{"compound": "rhombohedral GeP3", "space_group": "R-3m", "method": "r2SCAN + Boltzmann transport with electron-phonon scattering", "remark": "this method missed its lab check on Hall coefficients for a constant mean free path", "ordinary low-field Hall coefficient R_H for B ∥ a at 295 K (negative for electrons) [×10⁻¹⁰ m³/C]": -6.45, "normal Hall coefficient at 295 K in a weak magnetic field parallel to c (negative for n-type conduction) [×10⁻¹⁰ m³/C]": -5.21, "ordinary ⟨R_H⟩ (295 K, B → 0, orientation average) [×10⁻¹⁰ m³/C]": -6.04, "lattice-scattering-limited Hall mobility at 295 K based on averages over directions [cm²/(V s)]": 29}
{"compound": "Y3Cu4Sn4", "space_group": "Immm", "system": "r2SCAN structure, axes a < b < c", "method": "LAK + Boltzmann transport with a constant relaxation time", "remark": "the same calculation in r2SCAN missed its lab check on Hall coefficients for a constant mean free path; so anisotropic that a polycrystal's value can lie far from the mean", "ordinary low-field Hall coefficient R_H for B ∥ a at 295 K (negative for electrons) [×10⁻¹⁰ m³/C]": 5.90, "low-field Hall coefficient R_0 for H ∥ b at T = 295 K [×10⁻¹⁰ m³/C]": 1.14, "normal Hall coefficient at 295 K in a weak magnetic field parallel to c (negative for n-type conduction) [×10⁻¹⁰ m³/C]": 12.8, "ordinary ⟨R_H⟩ (295 K, B → 0, orientation average) [×10⁻¹⁰ m³/C]": 6.62}
{"compound": "Sc3GaC", "space_group": "Pm-3m", "system": "r2SCAN structure", "method": "r2SCAN + spin-orbit coupling + Boltzmann transport with a constant mean free path", "remark": "the same calculation in r2SCAN missed its lab check; its Fermi surface is small, so slight doping could change this greatly", "295 K ordinary Hall coeff. (low field, − for electrons, + for holes) [×10⁻¹⁰ m³/C]": -157}
{"compound": "monoclinic PdBi", "space_group": "P21/c", "system": "r2SCAN-relaxed structure, a < c < b", "method": "r2SCAN + Boltzmann transport with a constant mean free path", "remark": "this method missed its lab check; the bands' parts of the mean Hall coefficient nearly cancel, so unequal scattering could change even its sign", "ordinary ⟨R_H⟩ (295 K, B → 0, orientation average) [×10⁻¹⁰ m³/C]": 0.339}
{"compound": "LiAu3", "space_group": "Pm-3m", "method": "RPBE + Boltzmann transport with electron-phonon scattering", "remark": "the same calculation in r2SCAN missed its lab check on Hall coefficients for a constant mean free path; may not be converged", "295 K ordinary Hall coeff. (low field, − for electrons, + for holes) [×10⁻¹⁰ m³/C]": 0.870, "μ_Hall (T = 295 K, e-ph scattering only) [cm²/(V s)]": 10}
{"compound": "Zr6PtSb2", "space_group": "P-62m", "system": "r2SCAN structure", "method": "HSE06 + Boltzmann transport with a constant relaxation time", "remark": "the same calculation in r2SCAN missed its lab check on Hall coefficients for a constant mean free path; so anisotropic that a polycrystal's value can lie far from the mean", "ordinary low-field Hall coefficient R_H for B ∥ a at 295 K (negative for electrons) [×10⁻¹⁰ m³/C]": -0.719, "normal Hall coefficient at 295 K in a weak magnetic field parallel to c (negative for n-type conduction) [×10⁻¹⁰ m³/C]": 27.8, "ordinary ⟨R_H⟩ (295 K, B → 0, orientation average) [×10⁻¹⁰ m³/C]": 8.78}
{"compound": "tetragonal Hf3Si2", "space_group": "P4/mbm", "system": "crystal structure from r2SCAN", "method": "PBEsol + Boltzmann transport with a constant relaxation time", "remark": "the same calculation in r2SCAN missed its lab check on Hall coefficients for a constant mean free path; a component's sign depends on the scattering that is assumed", "ordinary low-field Hall coefficient R_H for B ∥ a at 295 K (negative for electrons) [×10⁻¹⁰ m³/C]": 0.177, "normal Hall coefficient at 295 K in a weak magnetic field parallel to c (negative for n-type conduction) [×10⁻¹⁰ m³/C]": 1.73, "ordinary ⟨R_H⟩ (295 K, B → 0, orientation average) [×10⁻¹⁰ m³/C]": 0.694}
{"compound": "Zr2SbP", "space_group": "P63/mmc", "system": "r2SCAN structure", "method": "r2SCAN + Boltzmann transport with a constant mean free path", "remark": "this method missed its lab check", "ordinary low-field Hall coefficient R_H for B ∥ a at 295 K (negative for electrons) [×10⁻¹⁰ m³/C]": -14.3, "normal Hall coefficient at 295 K in a weak magnetic field parallel to c (negative for n-type conduction) [×10⁻¹⁰ m³/C]": -5.90, "ordinary ⟨R_H⟩ (295 K, B → 0, orientation average) [×10⁻¹⁰ m³/C]": -11.5}
{"compound": "La5Pb3As", "space_group": "P63/mcm", "system": "r2SCAN structure", "method": "r2SCAN + spin-orbit coupling + Boltzmann transport with a constant mean free path", "remark": "the same calculation in r2SCAN missed its lab check; its Fermi surface is small, so slight doping could change this greatly; the mean Hall coefficient's sign depends on the scattering that is assumed", "ordinary low-field Hall coefficient R_H for B ∥ a at 295 K (negative for electrons) [×10⁻¹⁰ m³/C]": -27.2, "normal Hall coefficient at 295 K in a weak magnetic field parallel to c (negative for n-type conduction) [×10⁻¹⁰ m³/C]": -541, "ordinary ⟨R_H⟩ (295 K, B → 0, orientation average) [×10⁻¹⁰ m³/C]": -198}
{"compound": "hexagonal LaNiIn", "space_group": "P-62m", "system": "crystal structure from r2SCAN", "method": "LAK + Boltzmann transport with a constant mean free path", "remark": "the same calculation in r2SCAN missed its lab check; so anisotropic that a polycrystal's value can lie far from the mean", "ordinary low-field Hall coefficient R_H for B ∥ a at 295 K (negative for electrons) [×10⁻¹⁰ m³/C]": 1.62, "normal Hall coefficient at 295 K in a weak magnetic field parallel to c (negative for n-type conduction) [×10⁻¹⁰ m³/C]": 5.23, "ordinary ⟨R_H⟩ (295 K, B → 0, orientation average) [×10⁻¹⁰ m³/C]": 2.83}
{"compound": "tetragonal Zr3Te", "space_group": "I-4", "system": "crystal structure from r2SCAN", "method": "LAK + Boltzmann transport with a constant mean free path", "remark": "the same calculation in r2SCAN missed its lab check", "ordinary low-field Hall coefficient R_H for B ∥ a at 295 K (negative for electrons) [×10⁻¹⁰ m³/C]": -0.947, "normal Hall coefficient at 295 K in a weak magnetic field parallel to c (negative for n-type conduction) [×10⁻¹⁰ m³/C]": 6.57, "ordinary ⟨R_H⟩ (295 K, B → 0, orientation average) [×10⁻¹⁰ m³/C]": 1.56}
{"compound": "orthorhombic ReCoB", "space_group": "Pnma", "system": "r2SCAN cell and atomic positions, with c > a > b", "method": "PBEsol + Boltzmann transport with a constant mean free path", "remark": "the same calculation in r2SCAN missed its lab check; a component's sign depends on the scattering that is assumed; so anisotropic that a polycrystal's value can lie far from the mean", "ordinary low-field Hall coefficient R_H for B ∥ a at 295 K (negative for electrons) [×10⁻¹⁰ m³/C]": -1.20, "low-field Hall coefficient R_0 for H ∥ b at T = 295 K [×10⁻¹⁰ m³/C]": -5.21, "normal Hall coefficient at 295 K in a weak magnetic field parallel to c (negative for n-type conduction) [×10⁻¹⁰ m³/C]": 0.047, "ordinary ⟨R_H⟩ (295 K, B → 0, orientation average) [×10⁻¹⁰ m³/C]": -2.12}
{"compound": "orthorhombic Hf5Pd9P7", "space_group": "Amm2", "system": "r2SCAN-relaxed structure, a < c < b", "method": "r2SCAN + Boltzmann transport with a constant relaxation time", "remark": "this method missed its lab check on Hall coefficients for a constant mean free path; so anisotropic that a polycrystal's value can lie far from the mean", "ordinary low-field Hall coefficient R_H for B ∥ a at 295 K (negative for electrons) [×10⁻¹⁰ m³/C]": -19.9, "low-field Hall coefficient R_0 for H ∥ b at T = 295 K [×10⁻¹⁰ m³/C]": 0.421, "normal Hall coefficient at 295 K in a weak magnetic field parallel to c (negative for n-type conduction) [×10⁻¹⁰ m³/C]": 21.8, "ordinary ⟨R_H⟩ (295 K, B → 0, orientation average) [×10⁻¹⁰ m³/C]": 0.780}
{"compound": "cubic Sr4Bi3", "space_group": "I-43d", "system": "crystal structure from r2SCAN", "method": "r2SCAN + spin-orbit coupling + Boltzmann transport with a constant relaxation time", "remark": "the same calculation in r2SCAN missed its lab check on Hall coefficients for a constant mean free path; without dispersion, so weakly bound layers or chains may lie too far apart", "295 K ordinary Hall coeff. (low field, − for electrons, + for holes) [×10⁻¹⁰ m³/C]": 50.0}
{"compound": "B2 HfRu", "space_group": "Pm-3m", "method": "RPBE + Boltzmann transport with electron-phonon scattering", "remark": "the same calculation in r2SCAN missed its lab check on Hall coefficients for a constant mean free path", "295 K ordinary Hall coeff. (low field, − for electrons, + for holes) [×10⁻¹⁰ m³/C]": 14.7, "μ_Hall (T = 295 K, e-ph scattering only) [cm²/(V s)]": 240}
{"compound": "cubic YPd3S4", "space_group": "Pm-3n", "system": "crystal structure from r2SCAN", "method": "LAK + Boltzmann transport with a constant mean free path", "remark": "the same calculation in r2SCAN missed its lab check; the mean Hall coefficient's sign depends on the scattering that is assumed", "295 K ordinary Hall coeff. (low field, − for electrons, + for holes) [×10⁻¹⁰ m³/C]": 1.23}
{"compound": "orthorhombic YPdGa2", "space_group": "Cmcm", "system": "r2SCAN-relaxed structure, a < c < b", "method": "PBEsol + Boltzmann transport with a constant mean free path", "remark": "the same calculation in r2SCAN missed its lab check", "ordinary low-field Hall coefficient R_H for B ∥ a at 295 K (negative for electrons) [×10⁻¹⁰ m³/C]": 3.34, "low-field Hall coefficient R_0 for H ∥ b at T = 295 K [×10⁻¹⁰ m³/C]": 6.59, "normal Hall coefficient at 295 K in a weak magnetic field parallel to c (negative for n-type conduction) [×10⁻¹⁰ m³/C]": 3.57, "ordinary ⟨R_H⟩ (295 K, B → 0, orientation average) [×10⁻¹⁰ m³/C]": 4.50}
{"compound": "orthorhombic Pd3Te2", "space_group": "Cmcm", "system": "r2SCAN-relaxed structure, a < c < b", "method": "HSE06 + Boltzmann transport with a constant mean free path", "remark": "the same calculation in r2SCAN missed its lab check; a component's sign depends on the scattering that is assumed; so anisotropic that a polycrystal's value can lie far from the mean", "ordinary low-field Hall coefficient R_H for B ∥ a at 295 K (negative for electrons) [×10⁻¹⁰ m³/C]": 2.91, "low-field Hall coefficient R_0 for H ∥ b at T = 295 K [×10⁻¹⁰ m³/C]": 0.378, "normal Hall coefficient at 295 K in a weak magnetic field parallel to c (negative for n-type conduction) [×10⁻¹⁰ m³/C]": 1.20, "ordinary ⟨R_H⟩ (295 K, B → 0, orientation average) [×10⁻¹⁰ m³/C]": 1.50}
{"compound": "Mn5Si3-type Y5Si3", "system": "crystal structure from r2SCAN", "method": "LAK + Boltzmann transport with a constant relaxation time", "remark": "the same calculation in r2SCAN missed its lab check on Hall coefficients for a constant mean free path", "ordinary low-field Hall coefficient R_H for B ∥ a at 295 K (negative for electrons) [×10⁻¹⁰ m³/C]": -17.9, "normal Hall coefficient at 295 K in a weak magnetic field parallel to c (negative for n-type conduction) [×10⁻¹⁰ m³/C]": -26.5, "ordinary ⟨R_H⟩ (295 K, B → 0, orientation average) [×10⁻¹⁰ m³/C]": -20.8}
{"compound": "cubic PdAl2", "space_group": "Fm-3m", "system": "crystal structure from r2SCAN", "method": "LAK + Boltzmann transport with a constant mean free path", "remark": "the same calculation in r2SCAN missed its lab check", "295 K ordinary Hall coeff. (low field, − for electrons, + for holes) [×10⁻¹⁰ m³/C]": 0.542}
{"compound": "orthorhombic NbNiP2", "space_group": "Pnma", "system": "r2SCAN cell and atomic positions, with c > a > b", "method": "LAK + Boltzmann transport with a constant mean free path", "remark": "the same calculation in r2SCAN missed its lab check", "ordinary low-field Hall coefficient R_H for B ∥ a at 295 K (negative for electrons) [×10⁻¹⁰ m³/C]": 6.05, "low-field Hall coefficient R_0 for H ∥ b at T = 295 K [×10⁻¹⁰ m³/C]": 2.64, "normal Hall coefficient at 295 K in a weak magnetic field parallel to c (negative for n-type conduction) [×10⁻¹⁰ m³/C]": 0.563, "ordinary ⟨R_H⟩ (295 K, B → 0, orientation average) [×10⁻¹⁰ m³/C]": 3.09}
{"compound": "TiP-type HfP", "space_group": "P63/mmc", "system": "crystal structure from r2SCAN", "method": "r2SCAN + spin-orbit coupling + Boltzmann transport with a constant relaxation time", "remark": "the same calculation in r2SCAN missed its lab check on Hall coefficients for a constant mean free path", "ordinary low-field Hall coefficient R_H for B ∥ a at 295 K (negative for electrons) [×10⁻¹⁰ m³/C]": -18.0, "normal Hall coefficient at 295 K in a weak magnetic field parallel to c (negative for n-type conduction) [×10⁻¹⁰ m³/C]": -4.71, "ordinary ⟨R_H⟩ (295 K, B → 0, orientation average) [×10⁻¹⁰ m³/C]": -13.6}
{"compound": "Chevrel-phase Mo3Se4", "system": "crystal structure from r2SCAN", "method": "r2SCAN + Boltzmann transport with a constant mean free path", "remark": "this method missed its lab check; the bands' parts of the mean Hall coefficient nearly cancel, so unequal scattering could change even its sign", "ordinary low-field Hall coefficient R_H for B ∥ a at 295 K (negative for electrons) [×10⁻¹⁰ m³/C]": 9.74, "normal Hall coefficient at 295 K in a weak magnetic field parallel to c (negative for n-type conduction) [×10⁻¹⁰ m³/C]": 20.2, "ordinary ⟨R_H⟩ (295 K, B → 0, orientation average) [×10⁻¹⁰ m³/C]": 13.2}
{"compound": "TiRuSi", "space_group": "Pnma", "system": "r2SCAN structure, axes b < a < c", "method": "PBEsol + Boltzmann transport with a constant relaxation time", "remark": "the same calculation in r2SCAN missed its lab check on Hall coefficients for a constant mean free path; the mean Hall coefficient's sign depends on the scattering that is assumed", "ordinary low-field Hall coefficient R_H for B ∥ a at 295 K (negative for electrons) [×10⁻¹⁰ m³/C]": 15.4, "low-field Hall coefficient R_0 for H ∥ b at T = 295 K [×10⁻¹⁰ m³/C]": -7.09, "normal Hall coefficient at 295 K in a weak magnetic field parallel to c (negative for n-type conduction) [×10⁻¹⁰ m³/C]": -5.10, "ordinary ⟨R_H⟩ (295 K, B → 0, orientation average) [×10⁻¹⁰ m³/C]": 1.07}